Relaxed structures from a DFT study of Se on Si's site at the 30° Shockley partial in Si (Fd-3m)

They can include metastable forms and reference structures, such as a clean host or a free molecule. Learned potentials proposed many of the starting structures, and made any amorphous part.

The defect in the dipole's cell (SeSi575, charge +2), relaxed in r2SCAN:
576
Lattice="20.5541 -18.8822 0.9265 19.5229 18.8822 -0.7957 0 0 15.3992" pbc="T T T"
Si 11.999 9.024 -0.317
Si 27.567 9.826 -0.264
Si 16.5 5.888 -0.152
Si 25.383 6.673 -0.176
Si 25.363 9.022 -0.184
Si 14.237 9.806 -0.202
Si 14.267 12.173 -0.177
Si 16.548 3.533 -0.086
Si 23.223 3.534 -0.073
Si 23.173 5.887 -0.126
Si 18.725 6.668 -0.124
Si 18.709 9.024 -0.138
Si 20.932 9.806 -0.134
Si 20.941 12.163 -0.104
Si 23.16 12.949 -0.13
Si 16.507 12.952 -0.114
Si 23.194 15.305 -0.064
Si 21.015 2.746 -0.048
Si 16.564 15.31 -0.038
Si 18.805 16.106 -0.015
Si 12.377 -0.411 0.14
Si 18.906 -0.397 0.08
Si 14.549 0.39 0.067
Si 21.108 0.392 0.062
Si 12.42 -2.778 0.266
Si 25.7 -2.704 0.347
Si 28.112 -6.671 0.441
Si 10.287 -6.034 0.436
Si 10.282 -3.726 0.437
Si 30.347 -5.849 0.505
Si 30.358 -3.461 0.482
Si 8.047 -6.725 0.556
Si 5.877 -2.774 0.672
Si 32.628 -2.707 0.835
Si 5.951 -0.393 0.85
Si 3.787 0.408 0.942
Si 39.554 -0.408 1.069
Si 37.364 0.398 1.122
Si 4.064 2.762 1.164
Si 6.332 3.526 1.244
Si 32.829 -0.367 1.285
Si 6.377 5.891 1.321
Si 33.119 3.612 1.435
Si 33.135 5.95 1.481
Si 8.625 6.643 1.518
Si 28.702 6.72 1.61
Si 28.688 9.058 1.632
Si 10.88 9.835 1.58
Si 9.184 -0.625 1.717
Si 10.949 2.693 1.681
Si 30.911 2.88 1.654
Si 13.137 5.878 1.68
Si 26.506 5.901 1.737
Si 15.361 9.028 1.738
Si 24.354 2.745 1.845
Si 13.172 3.515 1.761
Si 26.55 3.548 1.79
Si 19.843 5.883 1.81
Si 15.368 6.667 1.758
Si 22.059 6.665 1.8
Si 22.039 9.018 1.788
Si 17.592 9.809 1.784
Si 24.254 9.8 1.751
Si 24.254 12.149 1.776
Si 17.61 12.168 1.814
Si 19.839 12.953 1.83
Si 24.473 0.385 1.943
Si 17.677 2.745 1.861
Si 19.894 3.528 1.867
Si 19.889 15.309 1.903
Si 22.114 16.106 1.885
Si 15.593 -0.4 2.041
Si 22.267 -0.398 1.973
Si 28.839 -0.367 1.952
Si 11.244 0.367 2.037
Si 17.797 0.393 2.003
Si 17.965 -16.115 2.098
Si 20.191 -15.321 2.08
Si 20.174 -3.54 2.108
Si 15.721 -2.753 2.128
Si 22.393 -2.747 2.124
Si 20.238 -12.964 2.152
Si 15.823 -12.156 2.206
Si 22.468 -12.184 2.169
Si 15.82 -9.808 2.23
Si 22.481 -9.825 2.199
Si 24.715 -9.051 2.248
Si 18.036 -9.027 2.193
Si 18.009 -6.675 2.18
Si 24.702 -6.69 2.232
Si 13.568 -5.905 2.243
Si 20.227 -5.893 2.172
Si 13.524 -3.552 2.193
Si 26.93 -3.544 2.238
Si 11.387 -9.064 2.349
Si 26.931 -5.904 2.316
Si 9.169 -2.884 2.329
Si 29.139 -2.69 2.311
Si 30.901 0.621 2.266
Si 29.205 -9.855 2.408
Si 11.373 -6.726 2.372
Si 31.463 -6.666 2.473
Si 6.942 -5.956 2.501
Si 6.96 -3.618 2.548
Si 33.709 -5.906 2.664
Si 33.755 -3.543 2.748
Si 7.255 0.364 2.699
Si 36.021 -2.771 2.82
Si 2.717 -0.407 2.861
Si 0.527 0.398 2.914
Si 36.295 -0.418 3.04
Si 34.132 0.386 3.135
Si 7.477 2.704 3.152
Si 34.202 2.767 3.31
Si 32.029 6.719 3.425
Si 9.746 3.432 3.536
Si 29.796 3.722 3.545
Si 9.754 5.824 3.478
Si 29.789 6.03 3.545
Si 11.997 9.027 3.534
Si 11.989 6.646 3.578
Si 27.582 9.811 3.585
Si 14.316 2.736 3.728
Si 27.657 2.777 3.715
Si 16.495 5.884 3.7
Si 23.185 5.882 3.719
Si 18.72 6.666 3.727
Si 25.394 6.676 3.671
Si 18.708 9.023 3.711
Si 25.369 9.026 3.664
Si 14.234 9.812 3.651
Si 20.931 9.807 3.715
Si 14.259 12.18 3.678
Si 20.946 12.165 3.744
Si 16.499 12.954 3.742
Si 23.168 12.951 3.717
Si 27.699 0.41 3.844
Si 21.026 2.744 3.798
Si 16.541 3.526 3.766
Si 23.234 3.526 3.77
Si 16.551 15.313 3.821
Si 23.214 15.308 3.781
Si 18.79 16.106 3.842
Si 18.953 -0.396 3.917
Si 25.529 -0.394 3.913
Si 14.436 0.386 3.948
Si 21.156 0.391 3.898
Si 21.275 -16.117 3.998
Si 16.886 -15.313 4.046
Si 23.518 -15.325 4.023
Si 16.847 -3.54 4.05
Si 19.056 -2.748 4.024
Si 12.223 -0.428 4.047
Si 16.917 -12.957 4.112
Si 23.574 -12.966 4.097
Si 19.137 -12.174 4.086
Si 19.141 -9.818 4.115
Si 21.365 -9.038 4.12
Si 21.343 -6.682 4.104
Si 16.9 -5.892 4.105
Si 23.568 -5.902 4.136
Si 23.521 -3.548 4.066
Si 12.414 -2.774 4.124
Si 25.734 -2.739 4.106
Si 25.816 -12.194 4.162
Si 12.508 -9.832 4.245
Si 25.843 -9.827 4.186
Si 14.713 -9.028 4.165
Si 14.69 -6.679 4.156
Si 28.082 -9.047 4.302
Si 28.1 -6.667 4.261
Si 10.244 -5.914 4.293
Si 10.224 -3.554 4.301
Si 30.356 -3.456 4.295
Si 8.045 -6.725 4.408
Si 30.335 -5.843 4.352
Si 5.918 -2.792 4.515
Si 6.131 -0.431 4.637
Si 32.637 -2.73 4.663
Si 3.924 0.39 4.746
Si 30.942 0.616 4.72
Si 32.99 -0.401 5.031
Si 39.494 -0.408 4.959
Si 37.302 0.397 5.025
Si 4.083 2.753 5.003
Si 6.346 3.516 5.078
Si 6.385 5.884 5.16
Si 33.137 3.616 5.255
Si 33.141 5.953 5.326
Si 30.936 2.869 5.374
Si 8.63 6.642 5.364
Si 10.877 9.839 5.43
Si 10.92 2.682 5.546
Si 13.128 5.868 5.533
Si 28.698 6.725 5.508
Si 28.688 9.061 5.506
Si 13.157 3.5 5.616
Si 26.542 3.553 5.637
Si 26.501 5.904 5.594
Si 15.361 6.66 5.608
Si 22.062 6.663 5.642
Si 15.358 9.023 5.585
Si 22.039 9.016 5.634
Si 17.591 9.804 5.633
Si 24.254 9.798 5.6
Si 24.25 12.146 5.63
Si 28.994 -0.354 5.69
Si 17.683 2.746 5.707
Si 24.346 2.751 5.706
Si 19.898 3.529 5.711
Si 19.845 5.883 5.656
Si 17.613 12.163 5.661
Si 19.843 12.951 5.677
Si 19.894 15.308 5.746
Si 22.122 16.107 5.726
Si 15.629 -0.4 5.845
Si 17.825 0.394 5.822
Si 24.438 0.398 5.828
Si 20.183 -15.32 5.937
Si 22.245 -0.4 5.853
Si 17.955 -16.116 5.957
Si 20.234 -12.963 6.005
Si 22.464 -12.178 6.021
Si 22.483 -9.819 6.048
Si 18.036 -9.027 6.044
Si 18.009 -6.675 6.033
Si 20.225 -5.893 6.021
Si 13.533 -3.556 6.041
Si 20.17 -3.54 5.963
Si 15.731 -2.753 5.968
Si 22.383 -2.752 5.966
Si 11.086 0.349 5.987
Si 15.827 -12.154 6.051
Si 15.821 -9.806 6.081
Si 24.717 -9.04 6.095
Si 24.713 -6.678 6.07
Si 13.575 -5.908 6.085
Si 26.945 -5.883 6.147
Si 26.927 -3.517 6.058
Si 29.157 -2.685 6.133
Si 11.388 -9.066 6.175
Si 11.378 -6.73 6.173
Si 29.205 -9.858 6.251
Si 31.452 -6.661 6.317
Si 9.142 -2.874 6.306
Si 6.936 -5.959 6.355
Si 6.942 -3.622 6.426
Si 33.696 -5.9 6.521
Si 33.737 -3.533 6.605
Si 35.997 -2.764 6.679
Si 2.778 -0.406 6.658
Si 0.586 0.397 6.723
Si 7.089 0.393 6.652
Si 36.156 -0.401 6.936
Si 9.14 -0.621 6.962
Si 33.951 0.424 7.043
Si 7.448 2.723 7.022
Si 34.161 2.785 7.167
Si 9.746 5.831 7.332
Si 32.032 6.719 7.273
Si 9.73 3.442 7.394
Si 29.854 3.549 7.379
Si 29.833 5.91 7.387
Si 11.984 6.647 7.429
Si 11.996 9.026 7.38
Si 27.568 9.826 7.435
Si 16.501 5.888 7.547
Si 25.383 6.673 7.523
Si 25.363 9.022 7.515
Si 14.235 9.808 7.498
Si 14.263 12.175 7.519
Si 27.851 0.429 7.623
Si 14.33 2.736 7.573
Si 21.016 2.745 7.65
Si 27.663 2.774 7.554
Si 16.549 3.532 7.612
Si 23.222 3.537 7.619
Si 23.173 5.888 7.572
Si 18.726 6.668 7.575
Si 18.709 9.024 7.561
Si 20.932 9.805 7.564
Si 20.941 12.162 7.595
Si 23.16 12.949 7.569
Si 16.504 12.952 7.586
Si 23.193 15.305 7.635
Si 25.64 -0.387 7.721
Si 16.558 15.311 7.661
Si 18.801 16.106 7.686
Si 21.289 -16.117 7.841
Si 12.377 -0.411 7.839
Si 18.909 -0.397 7.779
Si 14.549 0.389 7.766
Si 21.111 0.392 7.753
Si 16.864 -15.317 7.901
Si 23.529 -15.327 7.863
Si 23.58 -12.968 7.939
Si 19.131 -12.176 7.937
Si 16.836 -3.538 7.904
Si 23.525 -3.543 7.904
Si 19.044 -2.748 7.874
Si 25.742 -2.736 7.933
Si 16.908 -12.96 7.964
Si 25.822 -12.2 8.005
Si 19.142 -9.819 7.964
Si 25.844 -9.831 8.027
Si 14.707 -9.032 8.016
Si 21.366 -9.037 7.968
Si 14.679 -6.683 8.009
Si 21.347 -6.68 7.95
Si 16.89 -5.892 7.956
Si 23.573 -5.898 7.973
Si 12.421 -2.778 7.965
Si 12.493 -9.817 8.095
Si 28.082 -9.047 8.146
Si 28.095 -6.668 8.095
Si 10.288 -6.034 8.136
Si 10.283 -3.726 8.136
Si 30.338 -3.448 8.133
Si 30.327 -5.838 8.201
Si 8.048 -6.725 8.256
Si 5.877 -2.774 8.372
Si 32.604 -2.714 8.528
Si 5.951 -0.393 8.55
Si 3.787 0.408 8.642
Si 39.552 -0.409 8.769
Si 37.362 0.398 8.821
Si 4.064 2.762 8.864
Si 6.332 3.527 8.944
Si 32.827 -0.375 8.979
Si 6.377 5.892 9.018
Si 33.119 3.611 9.133
Si 33.134 5.95 9.18
Si 8.624 6.646 9.221
Si 28.702 6.721 9.308
Si 28.688 9.059 9.332
Si 10.879 9.835 9.278
Si 9.185 -0.625 9.417
Si 10.949 2.694 9.38
Si 30.91 2.88 9.351
Si 13.138 5.878 9.379
Si 26.507 5.903 9.436
Si 15.36 9.028 9.435
Si 24.254 9.8 9.45
Si 24.348 2.763 9.546
Si 13.173 3.515 9.46
Si 26.549 3.55 9.483
Si 19.842 5.883 9.509
Si 15.368 6.667 9.457
Si 22.059 6.666 9.498
Si 22.039 9.018 9.487
Si 17.592 9.808 9.483
Si 24.255 12.149 9.476
Si 17.61 12.167 9.512
Si 19.839 12.952 9.529
Si 28.837 -0.366 9.629
Si 24.463 0.409 9.61
Si 17.677 2.745 9.56
Si 19.893 3.529 9.564
Si 19.888 15.309 9.602
Si 22.113 16.106 9.584
Si 15.592 -0.4 9.74
Si 22.264 -0.391 9.672
Si 11.245 0.367 9.736
Si 17.796 0.393 9.7
Si 17.965 -16.116 9.797
Si 20.191 -15.322 9.779
Si 20.165 -3.54 9.811
Si 15.721 -2.753 9.826
Si 22.38 -2.742 9.793
Si 20.237 -12.965 9.851
Si 15.823 -12.157 9.905
Si 22.468 -12.184 9.867
Si 15.819 -9.808 9.93
Si 22.481 -9.825 9.895
Si 24.714 -9.051 9.939
Si 18.036 -9.028 9.892
Si 18.009 -6.675 9.879
Si 24.7 -6.691 9.91
Si 13.569 -5.905 9.942
Si 20.227 -5.893 9.865
Si 13.524 -3.552 9.892
Si 26.932 -3.548 9.881
Si 11.388 -9.063 10.049
Si 26.929 -5.906 9.986
Si 9.169 -2.884 10.028
Si 29.136 -2.688 9.982
Si 30.899 0.618 9.954
Si 29.203 -9.85 10.1
Si 11.374 -6.726 10.072
Si 31.46 -6.666 10.153
Si 6.943 -5.956 10.2
Si 6.961 -3.618 10.246
Si 33.706 -5.908 10.363
Si 33.743 -3.544 10.436
Si 7.255 0.364 10.398
Si 36.014 -2.771 10.522
Si 2.717 -0.407 10.56
Si 0.527 0.398 10.613
Si 36.292 -0.417 10.74
Si 34.128 0.385 10.829
Si 7.477 2.704 10.851
Si 34.202 2.767 11.009
Si 32.029 6.719 11.124
Si 9.747 3.431 11.236
Si 29.797 3.723 11.242
Si 9.755 5.822 11.176
Si 29.789 6.031 11.244
Si 11.999 9.025 11.23
Si 11.989 6.645 11.277
Si 14.235 9.81 11.35
Si 27.582 9.812 11.285
Si 14.316 2.736 11.427
Si 27.655 2.785 11.413
Si 16.495 5.884 11.399
Si 23.182 5.888 11.421
Si 18.72 6.666 11.426
Si 25.393 6.677 11.37
Si 18.708 9.023 11.41
Si 25.369 9.027 11.364
Si 20.931 9.807 11.415
Si 14.26 12.179 11.374
Si 20.947 12.164 11.443
Si 16.501 12.953 11.441
Si 23.169 12.951 11.416
Si 27.706 0.415 11.521
Si 21.022 2.749 11.498
Si 16.541 3.526 11.465
Si 23.23 3.534 11.471
Si 16.55 15.312 11.519
Si 23.215 15.308 11.48
Si 18.79 16.106 11.541
Si 25.627 -2.686 11.617
Si 18.948 -0.394 11.617
Si 25.518 -0.338 11.603
Si 14.436 0.386 11.648
Si 21.149 0.396 11.592
Si 21.276 -16.116 11.697
Si 16.886 -15.314 11.746
Si 23.518 -15.325 11.722
Si 19.048 -2.747 11.724
Si 12.223 -0.428 11.747
Si 16.916 -12.958 11.812
Si 23.574 -12.965 11.795
Si 19.136 -12.175 11.785
Si 19.139 -9.819 11.814
Si 21.364 -9.041 11.816
Si 21.333 -6.686 11.802
Si 16.899 -5.892 11.804
Si 23.563 -5.916 11.814
Si 23.464 -3.565 11.766
Si 16.841 -3.541 11.751
Si 12.413 -2.774 11.823
Si 25.817 -12.195 11.861
Si 12.508 -9.832 11.945
Si 25.84 -9.826 11.878
Si 14.712 -9.028 11.864
Si 14.689 -6.68 11.856
Si 28.112 -6.661 11.922
Si 30.359 -3.473 11.947
Si 28.08 -9.053 12.006
Si 10.244 -5.914 11.993
Si 10.223 -3.554 12
Si 8.045 -6.724 12.108
Si 30.351 -5.856 12.051
Si 5.918 -2.793 12.214
Si 6.132 -0.431 12.337
Si 32.645 -2.727 12.371
Si 3.924 0.39 12.445
Si 30.949 0.616 12.408
Si 32.994 -0.398 12.734
Si 39.494 -0.408 12.658
Si 37.302 0.398 12.724
Si 4.083 2.753 12.703
Si 6.346 3.516 12.777
Si 6.385 5.884 12.86
Si 33.136 3.612 12.955
Si 33.138 5.951 13.025
Si 30.932 2.869 13.075
Si 8.632 6.638 13.064
Si 10.882 9.832 13.129
Si 10.921 2.68 13.245
Si 13.128 5.867 13.233
Si 28.698 6.725 13.207
Si 28.688 9.061 13.206
Si 13.157 3.5 13.315
Si 26.542 3.553 13.338
Si 26.5 5.906 13.294
Si 15.362 6.659 13.308
Si 22.061 6.665 13.345
Si 15.359 9.022 13.284
Si 22.038 9.018 13.335
Si 17.592 9.804 13.332
Si 24.253 9.798 13.299
Si 24.25 12.146 13.33
Si 28.979 -0.318 13.395
Si 17.681 2.747 13.407
Si 24.343 2.76 13.407
Si 19.896 3.53 13.413
Si 19.845 5.884 13.356
Si 17.615 12.163 13.36
Si 19.844 12.951 13.376
Si 19.896 15.308 13.444
Si 22.124 16.107 13.424
Si 15.628 -0.4 13.545
Si 17.822 0.395 13.523
Si 24.422 0.405 13.531
Si 20.185 -15.319 13.637
Si 22.23 -0.391 13.552
Si 17.956 -16.115 13.656
Si 20.235 -12.96 13.704
Si 22.467 -12.177 13.721
Si 22.48 -9.815 13.748
Si 18.035 -9.028 13.744
Si 18.005 -6.676 13.733
Si 20.222 -5.894 13.722
Si 13.53 -3.556 13.741
Si 20.156 -3.542 13.664
Si 15.727 -2.753 13.669
Si 22.366 -2.74 13.671
Si 11.087 0.348 13.687
Si 15.826 -12.156 13.75
Si 15.819 -9.807 13.78
Si 24.725 -9.051 13.796
Si 24.674 -6.677 13.772
Si 13.574 -5.908 13.785
Se 26.92 -3.516 13.756
Si 29.32 -2.627 13.832
Si 11.388 -9.066 13.874
Si 11.377 -6.73 13.872
Si 26.95 -6.032 13.856
Si 29.209 -9.86 13.952
Si 31.463 -6.668 14.018
Si 9.142 -2.874 14.006
Si 6.936 -5.959 14.055
Si 6.942 -3.622 14.125
Si 33.705 -5.902 14.221
Si 33.743 -3.536 14.309
Si 36.004 -2.763 14.38
Si 2.779 -0.406 14.357
Si 0.586 0.397 14.422
Si 7.09 0.393 14.351
Si 36.159 -0.399 14.636
Si 9.14 -0.622 14.662
Si 33.953 0.426 14.747
Si 7.448 2.722 14.722
Si 34.161 2.788 14.868
Si 9.747 5.827 15.032
Si 32.032 6.718 14.973
Si 9.732 3.439 15.093
Si 29.855 3.549 15.082
Si 29.832 5.911 15.087
Si 11.986 6.645 15.128
Si 27.859 0.433 15.347
Si 14.33 2.736 15.273
Si 27.662 2.779 15.257
Si 25.644 -0.366 15.413
Si 21.289 -16.117 15.54
Si 16.865 -15.316 15.6
Si 23.53 -15.327 15.562
Si 23.579 -12.968 15.64
Si 19.131 -12.176 15.638
Si 23.501 -3.554 15.6
Si 16.834 -3.539 15.604
Si 19.04 -2.749 15.58
Si 16.908 -12.959 15.664
Si 25.823 -12.203 15.706
Si 19.14 -9.819 15.665
Si 25.842 -9.833 15.736
Si 14.706 -9.033 15.716
Si 21.366 -9.038 15.671
Si 14.678 -6.683 15.709
Si 21.34 -6.682 15.653
Si 16.889 -5.892 15.657
Si 23.569 -5.907 15.696
Si 12.492 -9.818 15.795
Si 28.082 -9.061 15.846
